Computed values

crystal  symmetry  system  method  result
Mg5HfAg4  P4/mmm  (110) surface, 4.5 Å film  HSE06  work function Φ 3.63 eV
HfMoPdTi  P4mm, no. 99  (110) surface, 9.1 Å film  LDA (VWN)  near-Fermi-level density of states (DOS, window half-width ≈ 0.2 eV) 1.062 states/eV per atom